First-principles data

At the optB86b-vdW on r2SCAN geometries level, Co in solid solution in cubic nickel monoaluminide [Pm-3m, no. 221] (rich limits set by the pure elements or spontaneous vacancies, ignoring other compounds) (remark: the same calculation in r2SCAN missed its lab check; this route is in doubt) shows an equilibrium activation energy of diffusion by Ni vacancies, from its most stable site (Ni-rich) of 4.01 eV, an equilibrium activation energy of diffusion by Al vacancies, from its most stable site (Ni-rich) of 2.74 eV, an equilibrium activation energy of diffusion by Ni vacancies, from its most stable site (Al-rich) of 2.95 eV and an equilibrium activation energy of diffusion by Al vacancies, from its most stable site (Al-rich) of 5.93 eV.